- monoclinic In₄CuO₇ (space group #12), at 16 GPa: hybrid DFT (HSE06) volume 10.9 Å³/atom